non-crystalline In-Zn oxide of metal composition In:Zn = 1:1, O atom (bonded to 2 In and 2 Zn at 2.03 to 2.21 Å), melt-quench model no. 1, without defects; HSE06 on r2SCAN geometries (remark: such values missed their lab check; a learned potential made the glass); ¹⁷O QCC (C_Q): 2.36 MHz
AlH* dissociation to Al* and H* on the Rh(111) surface; RPBE//rev-vdW-DF2 (remark: this method puts whole depositions too far uphill); energy change of the surface reaction, each species adsorbed on its own: -0.01 eV
nitrogen substituting for oxygen in amorphous indium gallium zinc oxide (In:Ga:Zn = 3:1:2), site-averaged, EF at the CBM, relative to ½N2 and ½O2; HSE06 (relaxed in HSE06) (remark: a learned potential made the glass; not checked against measurements, and a related check on crystals missed); E_f (q = +1): 5.22 eV; E_f (q = 0): 4.69 eV; E_f (q = -1): 4.06 eV
bare (0001) face of ruthenium, RuO4 adsorbed on a full inhibitor layer of isopropanol (bound by iPrOH → C3H7O* + ½ H2; 3.8 per nm²), less one molecule per cell,, 10 Pa gas pressure, 1.57 nm² cell; transition-state theory on optB88-vdW//r2SCAN+rVV10 (remark: not checked against measurements; with estimated vibrations); base-10 logarithm of the equilibrium fractional coverage of the intact adsorbate at 250 °C, without reactions: 0.0
am-InGaZnO4, Ga atom (neighbours O at 1.86, 1.92, 1.94 and 1.96 Å; H at 1.65 Å; nearest metal Zn at 2.81 Å; 1.65 Å from the defect) at interstitial H (charge -1; as H on metal; nearest metals Ga at 1.7 Å, Zn at 1.7 Å, Zn at 2.8 Å, Ga at 3.1 Å and Zn at 3.2 Å); r2SCAN ΔSCF (remark: not checked against measurements; a learned potential made the glass; usually not the lowest form at this charge; without the cell's charged background, about 0.2 eV higher per unit of positive charge); ΔBE(Ga 2p) relative to the Ga mean in the defect-free film: -0.44 eV
SiCl4 on Si/Ti-terminated Ti5Si3(0001); rev-vdW-DF2 (remark: the program warned about an electronic state; some starts fell apart, so it may be short-lived); change in zero-point energy upon adsorption: -0.01 eV; q_Bader(ads): -1.26 e; work function change upon adsorption at one adsorbate per 1.44 nm²: 0.43 eV; highest harmonic vibrational frequency of the adsorbate: 491 cm⁻¹
Ga2Nb3 (space group No. 127), crystal structure from r2SCAN; HSE06 + Boltzmann transport with a constant mean free path (remark: not checked against measurements); transverse orbital magnetoresistance ratio averaged over three axes for field times mean free path of 100 T nm: 1.4 %; transverse orbital magnetoresistance ratio averaged over three axes for field times mean free path of 1000 T nm: 38 %; relative resistivity change from orbital motion in a longitudinal magnetic field, averaged over three axes at Bℓ = 100 T nm: 0.44 %; relative resistivity change from orbital motion in a longitudinal magnetic field, averaged over three axes at Bℓ = 1000 T nm: 7.4 %
H_i near the Si3N4/Al0.25Ga0.75N interface, both polar faces of Al0.25Ga0.75N, 5.0 Å into the amorphous Si3N4 from interface 1, the metal face, (0001), of Al0.25Ga0.75N against Si3N4, bonded to 1 N at charge +1, bonded to 1 Si at charge -1; HSE06 (remark: one site in one model; one charge is only metastable; its depth differs with its charge; this method missed its lab check); (+1/0) charge transition level above the VBM of Al0.25Ga0.75N: 4.87 eV; thermodynamic transition level (+1/0), energy below the conduction band edge of Al0.25Ga0.75N: -1.15 eV; (+1/0) charge transition level above the VBM of amorphous Si3N4: 4.33 eV; (+1/0) charge transition level below the CBM of amorphous Si3N4: 0.11 eV
Lu + Hf system (two neutral atoms in free space), lowest electronic state found, head-on collision, vs. center-of-mass energy; scalar-relativistic r2SCAN (remark: not checked against measurements; lacks spin-orbit coupling, which matters here); minimum interatomic separation R_min in a collision at 1 eV: 2.024 Å; minimum interatomic separation R_min in a collision at 3 eV: 1.893 Å; minimum interatomic separation R_min in a collision at 10 eV: 1.680 Å; minimum interatomic separation R_min in a collision at 30 eV: 1.451 Å; minimum interatomic separation R_min in a collision at 100 eV: 1.190 Å
the gas-phase reaction SiH4 → SiH3 + H; a collision-limit estimate on CCSD(T)//PBE0-D3(BJ) with Lindemann falloff (remark: not checked against measurements); log10 of the upper-bound rate coefficient in s⁻¹ (300 °C, 100 Pa N2 buffer gas): -21.2
amorphous multicomponent oxide with In, Ga and Zn cations in a mole ratio of 2:2:1, O atom (bonded to 3 In and 1 Ga; 3.41 Å from the defect) at interstitial H (charge -1; as H on metal; nearest metals In at 1.9 Å, In at 1.9 Å, Zn at 3.0 Å, Ga at 3.3 Å and In at 3.4 Å); r²SCAN (remark: such values missed their lab check; a learned potential made the glass; usually not the lowest form at this charge); ¹⁷O QCC (C_Q): 3.76 MHz; ηQ: 0.43
gas-phase ion-pair formation e⁻ + Fe(CO)3(OH2) → Fe(CO)2(OH2)⁻ (as loosely held pieces) + CO⁺ + e⁻; ωB97M-V//ωB97X-D3(BJ) (remark: not checked against measurements; a ground state's spin is unsure; spin-contaminated); thermochemical onset at 0 K: 14.85 eV
the aqueous cleavage of the Ge-Si bond of GeH3-SiH3 (a cluster model of SiGe) by HF2⁻, 3 further explicit waters, etchant at 1 mol/L, direct path with no adduct; ωB97M-V/C-PCM//B3LYP-D4 (remark: this method missed its lab check; the change with temperature is unreliable; ωB97M-V's barriers for Ge and SiGe are far above those from measured etch rates); base-10 logarithm of the per-bond Eyring rate in s⁻¹ at 80 °C and an etchant concentration of 1 mol L⁻¹: -13.0
MoSi2 (space group No. 139), Pt substituting for Mo at the (110) stacking fault, displacement vector 1/4[1-11]; RPBE on r2SCAN geometries (remark: not checked against measurements); E_seg at the site nearest the fault plane, negative for binding: 0.415 eV; segregation energy at the lowest-energy site near the fault (negative = bound): -0.089 eV
Rh3YB2 (space group No. 191), crystal structure from r2SCAN; r2SCAN+SOC + Boltzmann transport with a constant mean free path (remark: the same calculation in r2SCAN missed its lab check; so anisotropic that a polycrystal's value can lie far from the mean); 1/(e·abs(mean RH)) at 295 K: 7.15 ×10²² cm⁻³; ratio of Hall mobility to mean free path (in nm) at 295 K: 0.696 cm² V⁻¹ s⁻¹
amorphous multicomponent oxide with In, Ga and Zn cations in a mole ratio of 4:2:3, random atom, undefected; r2SCAN ΔSCF (remark: not checked against measurements; a learned potential made the glass); lowest Zn 2p core-level shift among 12 sites, relative to the mean Zn 2p binding energy of the defect-free film: -0.36 eV; Zn 2p binding energy minus its mean over Zn atoms in the defect-free film, highest of 12 sites: 0.82 eV; intersite spread in the chemical shift of the Zn 2p photoelectron binding energy (1σ, 12 sites): 0.37 eV